compound & system & theory & remark & trap energy ET − EV for the +2/+1 transition, with EV of 4H-SiC [eV] \\
\hline
extra carbon atom in an interstitial position near the SiO₂/SiC(11̄00) boundary (4H polytype) & 0.1 Å into the amorphous SiO2 from interface 1, bonded to 1 C + 1 O + 1 Si at charge +2, bonded to 1 C + 3 Si at charge -2 & HISS & one site in one model; a metastable level in HSE06; the same calculation in HSE06 missed its lab check & 1.19 \\